DFT results

surface reaction Mo(C<sub>6</sub>H<sub>6</sub>)<sub>2</sub>_ads → Mo(C<sub>6</sub>H<sub>6</sub>)_ads + C<sub>6</sub>H<sub>6</sub>_ads on Mo(321) with an O precoverage of 10.8 × 10¹⁴ atoms/cm², 1.67 nm² cell by harmonic transition-state theory on RPBE//rev-vdW-DF2 (remark: the barrier may be far too high, as the top wasn't joined to the reactant; no saddle, as the path falls straight to the products; may be too fast, as any rise to the separated fragments isn't counted) -> log10(s<sub>r</sub>) at 300 °C, with s<sub>r</sub> the reactive sticking coefficient without blocking by the layer -30.8
4H-SiC [P63mc], As on Si's site next to vanadium (V, which isn't a vacancy) on Si's site, 4H polytype, charge +1, spin 1/2, on the hexagonal site of Si and the quasi-cubic site of Si, about Cs symmetry, nucleus: C with 3 Si at 1.87 Å and 1 V at 1.97 Å, 1.97 Å from the atom with the most spin by DFT-HSE06 -> principal ¹³C hyperfine coupling constant of smallest magnitude -14.1 MHz, ¹³C hyperfine principal value A<sub>2</sub> (intermediate in magnitude) -18.8 MHz, largest-magnitude principal component of the carbon-13 HFC tensor -19.5 MHz, core contribution to A<sub>iso</sub>(¹³C) 2.88 MHz
a-In–Ga–Zn–O with cation ratio In:Ga:Zn = 3:1:2, O atom (neighbours Ga at 1.90 Å (which has 4 O), Zn at 1.94 Å (4 O), Ga at 2.13 Å (5 O), Ga at 2.30 Å (4 O); 2.84 Å from the defect) at an O vacancy with one H 2.7 Å away (charge 0; as H on metal; the missing O was bonded to 1 In, 1 Ga and 2 Zn; the metals nearest to the vacant site are Ga at 1.7 Å, In at 2.0 Å, Zn at 2.8 Å, Zn at 3.0 Å and Zn at 3.0 Å) by LAK on r2SCAN geometries (remark: not checked against measurements; a learned potential made the glass; it may ionize in a larger cell; this form is never the stable one in HSE06) -> Fermi contact coupling A<sub>iso</sub> of ¹⁷O -37.0 MHz, principal value of A(¹⁷O) with the smallest magnitude -26.0 MHz, intermediate-magnitude principal value of the ¹⁷O hyperfine tensor -26.3 MHz, ¹⁷O hyperfine coupling A<sub>zz</sub> (largest-magnitude principal value) -58.8 MHz
interstitial Cl in amorphous InGaZnO4 of low density (4.75 g/cm³), Fermi level at the conduction band minimum, against ½Cl2 by HSE06 (relaxed in HSE06) (remark: a learned potential made the glass; not checked against measurements) -> σ(E<sub>f</sub>) over sites, q = -1 0.28 eV
single Pd adatom at an A step (with a square microfacet) of Ru(0001) by DFT-PBEsol (remark: the same calculation in r2SCAN+rVV10 missed its lab check on barriers) -> upper-terrace surface diffusion activation energy, hop mechanism 0.195 eV, migration barrier along the step bottom, by hopping 0.604 eV, barrier for adatom descent by rolling over the step edge, from the upper-edge site 0.714 eV, Ehrlich–Schwoebel barrier for hopping (step-descent saddle energy minus terrace saddle energy) 0.468 eV, energy barrier for an adatom at the upper step edge to descend by exchange with a step-edge atom 1.039 eV, ES barrier for descent by exchange, E<sub>saddle</sub>(step) − E<sub>saddle</sub>(terrace) 0.793 eV
a-In–Ga–Zn–O with cation ratio In:Ga:Zn = 2:1:2, O atom (neighbours Ga at 1.84 Å (which has 4 O), Zn at 2.01 Å (4 O), Zn at 2.07 Å (4 O), In at 2.21 Å (6 O)), defect-free, quenched sample 6 by DFT-r2SCAN (remark: not checked against measurements; a learned potential made the glass) -> initial-state ΔBE(O 1s) vs. the O mean in the defect-free film 0.38 eV
initially clean Si(100)-p(2×2) with buckled dimers after adsorption of 6.8 I atoms per nm², reaction 1/2 I2(g) → I(surface), 1.18 nm² cell by HSE06//r2SCAN+rVV10 (remark: r2SCAN+rVV10 missed its lab check on metals) -> mean differential reaction energy over the range from zero to this coverage -1.67 eV, ΔE<sub>r</sub> averaged over the coverage interval starting at 5.1 nm⁻² and ending at this coverage -1.39 eV
cubic vanadium carbide (VC) [Fm-3m, cubic], F diffusing interstitially, at rest F takes a site of C and pushes that atom out, under 1 bar each of HF and H2, as if the solution stayed dilute and no compound formed by r2SCAN + harmonic transition-state theory (remark: not checked against measurements; run without spin, though r2SCAN would give the crystal moments; the small cell strains the saddle, raising its energy; a lower path may have been missed) -> base-10 logarithm of the permeability in atoms per meter per second at 100 °C -71.4, base-10 logarithm of the permeability in atoms per meter per second at 400 °C -31.1, base-10 logarithm of the permeability in atoms per meter per second at 800 °C -12.3
pristine W(110) surface, reaction Me* + H* → CH4 (ligand's removal by adsorbed hydrogen; following CH4 → Me* + H*), 1.13 nm² cell by r2SCAN+rVV10 -> zero-point correction to the reaction barrier measured from an intermediate state 0.00 eV, change in zero-point energy on reaction to the separated products 0.11 eV
corundum (alumina), Si incorporated on the Al sublattice neighboring interstitial O (Si<sub>Al</sub>–O<sub>i</sub>), charge 0, spin 1/2, about C1 symmetry, nucleus: Al with 6 O at 1.83 to 2.06 Å, 2.31 Å from the atom with the most spin by PBEsol on HSE06 geometries (remark: this charge is never the stable one) -> aluminum-27 nuclear quadrupole coupling eQV_zz/h 4.52 MHz, Voronoi atomic spin population ρ -0.005 electrons
Ti2N [P42/mnm], interstitial B, another low site, B takes a site of N and pushes that atom out, B next to 6 Ti, host N displaced off the lattice sites, 0.04 Å from the nearest ideal N site by DFT-r2SCAN -> Bader charge on B -2.23 e, Bader atomic volume of boron 15.8 Å3
monoclinic zirconia, Al incorporated on the Zr sublattice neighboring La incorporated on the Zr sublattice (Al<sub>Zr</sub>–La<sub>Zr</sub>), charge -1, spin 1/2, about C1 symmetry, nucleus: Zr with 7 O at 2.02 to 2.34 Å, 3.62 Å from the atom with the most spin by DFT-HSE06 (remark: this charge is never the stable one; the isotropic part is numerically unsure by about 3 MHz; the isotropic part lacks core polarization) -> isotropic hyperfine parameter a for zirconium-91 3.65 MHz
rearranged F-containing amorphous SiO<sub>2</sub> after adsorption of 4.1 HF/nm², removal of one surface atom as H2O(g), 1.45 nm² cell by r2SCAN+rVV10 (remark: not checked against measurements; a rebuilt layer, which a real surface needn't reach; an upper bound; one patch of a glass that a learned potential made) -> energy of removal at the most favourable site found, using surface ligands where any are needed 0.82 eV
O vacancy with added F near the interface of SiO<sub>2</sub> on the polar faces of Al<sub>0.25</sub>Ga<sub>0.75</sub>N, 1.0 Å into the amorphous SiO2 from interface 1, the metal face, (0001), of Al0.25Ga0.75N against SiO2 by DFT-HSE06 (remark: one site in one model; not checked against measurements) -> F binding energy (positive if bound) relative to interstitial F 4.1 Å into amorphous SiO<sub>2</sub>, Fermi level at the CBM of Al<sub>0.25</sub>Ga<sub>0.75</sub>N 1.05 eV
fluorinated (001) surface of monoclinic HfO<sub>2</sub> with a bridging F coverage of 7.6 nm⁻², surface Hf atom (bonded to 4 O and 2 F, and to N of the adsorbate; 0.9 Å below the adsorbate-free surface's top heavy atom; one of 2 alike) beside intact adsorbed Hf(NMe2)4, coverage 0.95 per nm² by r2SCAN ΔSCF on r2SCAN+rVV10 geometries (remark: its lab check passed, but had no case like this; one of several forms of this termination; the surface is metastable, as it has a lower form; less sure for a transition metal in a compound) -> Hf 4f7/2 BE shift from the substrate signal -0.09 eV, initial-state component of the Hf 4f7/2 binding energy shift with respect to the substrate line -0.20 eV, core-hole screening contribution to the Hf 4f7/2 BE shift relative to the substrate signal 0.11 eV
monoclinic gallium oxide, Ag incorporated on the Ga sublattice (Ag<sub>Ga</sub>), charge +2, on the Ga site with 6 O at 1.94 to 2.07 Å by DFT-r2SCAN (remark: such values missed their lab check) -> initial-state ΔBE(O 1s) w.r.t. perfect crystal (one atom at r = 2.0 Å from defect center, 3rd highest value of 3 site types at this r) 1.66 eV, O 1s BE shift vs. defect-free bulk in the initial-state approximation (single atom 2.0 Å from the defect centre, 2nd highest in value of 3 environments at this distance) 1.92 eV, O 1s E<sub>B</sub>(defective) − E<sub>B</sub>(pristine), initial state only, 2-atom average for the highest-valued of 3 kinds of site at 2.0 Å from the defect centre 1.99 eV, initial-state chemical shift of the O 1s binding energy with respect to the defect-free host, averaged over 2 atoms located 2.1 Å from the center of the defect 1.85 eV, initial-state shift in O 1s core-electron binding energy (ΔCEBE) from its perfect-crystal value, for a single atom 3.4 Å from the defect center 0.75 eV
Sr single atom + V_Se(top) + V_Se(bottom), nearest pair, in free-standing 1T-PtSe<sub>2</sub> monolayer, where it lands, in a periodic sheet of 46 atoms by r2SCAN+rVV10 -> highest occupied level relative to vacuum on the atom side -4.78 eV, lowest unoccupied molecular orbital (LUMO) energy with respect to the vacuum on the atom's side of the sheet -4.18 eV
an adlayer of atomic B on Rh(100), 1.16 nm² cell by r2SCAN+rVV10//rev-vdW-DF2 (remark: the surface itself rearranges; the thin slab's top layer has slid) -> average formation energy per adsorbed species at 13.8 per square nanometre, relative to BH<sub>3</sub> and H<sub>2</sub> in the gas phase -2.09 eV
zinc-blende CdS [F-43m], interstitial Pt by DD-RSH-CAM (remark: a lower state may be missing; this method missed its lab check on levels) -> zero-phonon line energy E<sub>ZPL</sub> for capture of an electron by the defect with charge +1 1.50 eV, d<sub>FC</sub> (electron capture, initial charge state +1) 0.46 eV, mean phonon energy ħω for electron capture at q = +1 30 meV, HR factor S, lower limit (e⁻ capture, charge state +1) 15.6, classical energy barrier to non-radiative electron capture by the defect in charge state +1 0.59 eV, E<sub>em</sub> (radiative e⁻ capture, initial charge +1) 1.04 eV
wurtzite beryllium oxide, interstitial C atom (C<sub>i</sub>) by DD-RSH-CAM (remark: a lower state may be missing; this method missed its lab check) -> upper limit of the stable charge-state range 4 e, lowest stable charge state -2 e
AlN(0001) with a 3:4 ratio of adsorbed F to top-layer Al, Al atom (bonded to 2 C and Cl, and to F of the surface) of intact adsorbed AlMe2Cl, coverage 1.00 per nm² by PBEsol ΔSCF on r2SCAN+rVV10 geometries (remark: not checked against measurements; the slab has an unscreened polarization field; at best metastable, as a reacted form is lower; a bond of the surface opens) -> Al 2p3/2 core-level shift with respect to Al bound to 2 C and Cl in gaseous dimethylaluminum chloride 0.60 eV
short-circuited HfN(111)/Hf<sub>0.5</sub>Zr<sub>0.5</sub>O<sub>2</sub>(001)/HfN(111) capacitor with a polar Pca2_1 film and Hf-terminated electrodes, 8 cation planes thick, ordered alloy, rock-salt HfN strained to fit the film, abrupt single-domain model, polarization counted from cubic fluorite by TASK on r2SCAN+rVV10 geometries (remark: not checked against measurements; the electrode is strained by up to 5.3%; the film became distorted at an interface) -> electric field across the film thickness (negative when opposing the polarisation) -3.3 MV/cm
CdTe (F-43m) with As on 1.56% of the Te sites (2.3×10²⁰ cm⁻³), periodic array of neutral dopants, at the undoped r2SCAN+rVV10 lattice, no spin-orbit coupling by DFT-r2SCAN (remark: the same calculation in HSE06 missed its lab check) -> rigid-band blue shift of the absorption edge of the undoped host at the same hole density 0.161 eV, optical effective mass of the undoped host at the same hole concentration in the rigid-band approximation 0.599 m_0, unscreened plasma energy of the undoped host in the rigid-band approximation at the same hole concentration 0.721 eV
CuAu-type InGaAs<sub>2</sub>, S incorporated on the As sublattice neighboring Zn incorporated on the Ga sublattice (S<sub>As</sub>–Zn<sub>Ga</sub>), In and Ga in alternate (001) planes (the real alloy is mostly random), charge 0, atom: As with 1 Ga at 2.46 Å, 1 Zn at 2.46 Å and 2 In at 2.60 Å, 2.5 Å from the defect by DFT-r2SCAN -> net Bader charge on As in the ground state -0.71 e, defect-induced change in the Bader charge on arsenic -0.02 e
isolated-molecule (gas-phase) reaction Al(CH<sub>3</sub>CH(CH<sub>3</sub>)O)(CH<sub>3</sub>)Cl + HCl → Al(CH<sub>3</sub>CH(CH<sub>3</sub>)O)Cl<sub>2</sub> + CH<sub>4</sub> by ωB97M-V//ωB97X-D3(BJ) -> enthalpy change of the reaction at 298 K -141.6 kJ/mol, molar Gibbs energy change on reaction at 100 °C and a pressure of 1 bar -137.3 kJ/mol, molar Gibbs energy change on reaction at 200 °C and a pressure of 1 bar -136.1 kJ/mol, molar Gibbs energy change on reaction at 300 °C and a pressure of 1 bar -134.8 kJ/mol, molar Gibbs energy change on reaction at 400 °C and a pressure of 1 bar -133.3 kJ/mol
In-O bond breaking by H<sub>3</sub>PO<sub>4</sub>(aq) in In<sub>2</sub>O<sub>3</sub> modeled as an In(OH)<sub>2</sub>(H<sub>2</sub>O)-OIn(OH)<sub>2</sub>(H<sub>2</sub>O) cluster, 3 further explicit waters, etchant at 1 mol/L, a path on which the metal first binds the new group by LC-ωPBE-D3(BJ)/SMD//B3LYP-D4 (remark: this method missed its lab check; includes the metal's uptake of water; the metal may hold too few waters; forms with a further bridge, which can be much lower, were left out) -> Gibbs free energy change from the separated reactants to the product complex at 25 °C -89.2 kJ/mol
clean platinum (111) surface, ordered monolayer of the sulfonic acid C18H38O3S (R-SO3H → RSO3* + ½ H2, R = octadecyl), 5 molecules per nm², 1 per cell by BEEF-vdW on rev-vdW-DF2 geometries (remark: not checked against measurements; includes a rearrangement of the surface) -> average reaction energy per adsorbate (uncoated surface and gas as reference, negative = favourable) -0.86 eV
c-indium oxide, Ir incorporated on the In sublattice (Ir<sub>In</sub>), charge +1, spin 1/2, on the In site with 6 O at a mean 2.18 Å, about Ci symmetry, nucleus: O with 4 In at 2.11 to 2.24 Å, 4.07 Å from the atom with the most spin, mean of 2 alike by r2SCAN on HSE06 geometries (remark: in a test radical the isotropic part was over 25% off the all-electron value) -> ¹⁷O A<sub>iso</sub> -5.96 MHz, anisotropic ¹⁷O hyperfine coupling constant b (A∥ = a + 2b) -2.44 MHz
amorphous indium gallium oxide with an atomic In:Ga ratio of 1:2, O atom (bonded to 1 In and 2 Ga; 3.25 Å from the defect) at interstitial H (charge -1; as a hydroxyl; nearest metals Ga at 2.5 Å, In at 2.6 Å, Ga at 2.8 Å, In at 2.9 Å and Ga at 2.9 Å) by DFT-r2SCAN (remark: such values missed their lab check; a learned potential made the glass; metals trap two of the electrons, and in HSE06 such forms are almost never as stable as charge +1; includes a lasting rearrangement of the glass) -> oxygen-17 quadrupolar coupling C_Q 3.18 MHz, quadrupolar asymmetry parameter η<sub>Q</sub> 0.43
SiClF<sub>3</sub> on Si-terminated HfSi(210) (b < c < a setting) by optB88-vdW//rev-vdW-DF2 (remark: the same calculation in rev-vdW-DF2 missed its lab check) -> adsorption energy (negative values indicate binding) -0.53 eV, formation energy w.r.t. HF(g) + SiH<sub>4</sub>(g) + HCl(g) + H<sub>2</sub>(g) -5.35 eV
O-doped BAs (F-43m, 3.12% of As sites substituted, 1.1×10²¹ cm⁻³), periodic array of neutral dopants, at the undoped r2SCAN lattice, site symmetry mm2, no spin-orbit coupling by TASK on r2SCAN geometries (remark: not checked against measurements; another form is close in energy, and other methods may prefer it) -> oxygen character of the conduction band edge 1.3 %, minority-minus-majority spin splitting of the conduction band minimum (CBM) -0.307 eV
β-Si3N4 [P63/m], vacancy of N next to interstitial H, on the N site with 3 Si neighbours at a mean 1.73 Å, net spin 0 μB at charge +2 and 1 μB at charge +1 by r2SCAN + one-dimensional multiphonon theory with HSE06 coupling (remark: one charge is never the lowest (negative U); other routes probably dominate; depends on where the coupling is taken; such values missed their lab check badly, and real capture can be far faster) -> hole capture cross-section σ<sub>p</sub> at 300 K via direct multiphonon emission, defect charge q = +1 before capture 3.5e-20 cm²